Computed values

Q: What does HSE06 on r²SCAN+rVV10 geometries give for monolayer ZrSe2 on a polar monolayer of α-In2Se3-type Al2Se3 (1×1 on 1×1 cells, the polar layer strained to fit, the polar layer's dipole away from ZrSe2, which lies on its sixfold side) (remark: not checked against measurements)?
A: The energy of the ZrSe2 valence-band top with respect to the polar layer's valence-band top is 1.048 eV, the energy of the highest ZrSe2 valence state with respect to the vacuum underneath the polar layer is -4.252 eV, the energy of the ZrSe2 conduction band minimum minus that of the polar layer is -0.263 eV and the vacuum-aligned CBM of ZrSe2 (vacuum reference below the polar layer) is -3.076 eV.